We ran HSE06 on r2SCAN geometries on an H atom (neighbours Ga at 1.62 Å (which has 3 O), In at 1.92 Å (4 O); nearest O at 2.53 and 2.53 Å) at an O vacancy holding one H (charge -1; as H on metal; the missing O was bonded to 1 In, 1 Ga and 2 Zn; nearest metals Zn at 1.7 Å, Zn at 1.8 Å, Ga at 1.8 Å, In at 2.6 Å and Zn at 3.3 Å) in amorphous InGaZnO$_4$ cooled from the melt at 270 K/ps (remark: such values missed their lab check, which had only other elements; a learned potential made the glass; it may ionize in a larger cell; metals trap two of the electrons, and in HSE06 such forms are almost never as stable as charge +1) and found that its electric quadrupole coupling constant C_Q of the ²H nucleus is 0.094 MHz and its asymmetry η$_Q$ of the quadrupole coupling tensor is 0.09.